First-principles data

1. monoclinic Ga2O3: MACE-MPA-0 (machine-learned potential) energy of formation -2.02 eV/atom; vs measured: formation enthalpy -1091 kJ/mol
2. Nb3Ta3C5N (space group C2, monoclinic): PET-OMat-S (machine-learned potential) energy of formation -0.34 eV/atom
3. H2YGaO4 (space group Pm, monoclinic): AM05 (remark: doubtful: it includes the strain energy of another functional's geometry) energy of formation -2.01 eV/atom
4. Sn2ZnO3 (space group P21/m): PBE+D3 energy of formation -1.12 eV/atom
5. PdPt3GeSi3 (space group Pm, monoclinic): GGA-PBEsol energy of formation -0.67 eV/atom
6. BiSi2NbO8 (space group I-4m2, tetragonal): r²SCAN energy of formation -2.54 eV/atom
7. rock-salt SiC: PET-OMat-S (machine-learned potential) energy of formation 0.49 eV/atom; vs measured: SiC (phase not stated): formation enthalpy -15 kcal/mol, or -0.325 eV/atom (298 K)
8. B2 AlPt (space group Pm-3m, cubic): SevenNet-l3i5 (machine-learned potential) energy of formation -0.95 eV/atom; vs measured: AlPt (P213): formation enthalpy -47.95 kcal/mol (298 K)
9. spinel Al2ZnSe4: GGA-PBEsol energy of formation -0.80 eV/atom
10. Zr2PdZn (space group P4/mmm): PET-OMat-S (machine-learned potential) energy of formation -0.43 eV/atom
11. Cd2ZnSe3 (space group I-4m2): PET-OMAD-S (machine-learned potential) energy of formation -0.59 eV/atom
12. Bi2O2Te (space group I4/mmm, tetragonal): r²SCAN energy of formation -0.98 eV/atom
13. W3GeSi5 (space group Fmm2, orthorhombic): PET-OMat-S (machine-learned potential) energy of formation -0.25 eV/atom
14. ZnSnTe2 (space group R3m, rhombohedral): MACE-MPA-0+D3(BJ) (machine-learned potential) energy of formation -0.21 eV/atom
15. Al4Ag (space group R-3m, rhombohedral): MACE-MPA-0 (machine-learned potential) energy of formation -0.02 eV/atom
16. ZnCdO2 (space group Cm, monoclinic): MACE-MPA-0+D3(BJ) (machine-learned potential) energy of formation -1.34 eV/atom
17. Zr2Hf5N7 (space group R-3m, rhombohedral): PET-OMAD-S (machine-learned potential) energy of formation -1.95 eV/atom
18. Sb4SeS3I4 (space group Pm, monoclinic): r²SCAN (remark: doubtful: it includes the strain energy of another functional's geometry) energy of formation -0.42 eV/atom
19. TaTiSi4 (space group C2/m, monoclinic): PET-MAD-S 1.6 (machine-learned potential) energy of formation -0.45 eV/atom
20. ScMgB4 (space group Immm, orthorhombic): PET-OMat-S (machine-learned potential) energy of formation -0.47 eV/atom
21. FeSc3Y3SbP (space group Pm, monoclinic): LAK energy of formation -0.50 eV/atom
22. Ni3CoO6 (space group R3, rhombohedral): GGA-PBEsol (remark: doubtful: it includes the strain energy of another functional's geometry) energy of formation -0.95 eV/atom
23. Pb3S2Se (space group P-3m1): PET-MAD-S 1.6 (machine-learned potential) energy of formation -0.70 eV/atom
24. InBiSe3 (space group C2/m, monoclinic): r2SCAN+D3(BJ) (remark: doubtful: it includes the strain energy of another functional's geometry) energy of formation -0.55 eV/atom
25. Ta2WNbMo2C3N3 (space group Cm): PET-OMat-S (machine-learned potential) energy of formation -0.47 eV/atom
26. CuAgCo2 (space group Cm, monoclinic): SevenNet-0 (machine-learned potential) (remark: doubtful: it relaxed to a cell whose proportions differ from the given one's by over 8%) energy of formation 0.28 eV/atom
27. In5GaSe6 (space group Cm): r2SCAN+D3(BJ) energy of formation -0.66 eV/atom
28. TiSnSe4 (space group P21/m): LDA (remark: doubtful: it includes the strain energy of another functional's geometry) energy of formation -0.69 eV/atom
29. Hg2Cd2S3Se (space group Pmm2, orthorhombic): GGA-PBE (remark: doubtful) energy of formation -0.38 eV/atom
30. CrMoB2 (space group I41md, tetragonal): GGA-PBE energy of formation -0.49 eV/atom
31. HgCdSb2S4Cl2 (space group Pmn21, orthorhombic): LAK (remark: doubtful: it includes the strain energy of another functional's geometry) energy of formation -0.62 eV/atom
32. vacancy-ordered double perovskite Rb2ZrCl6 (space group Fm-3m): GGA-PBEsol energy of formation -2.04 eV/atom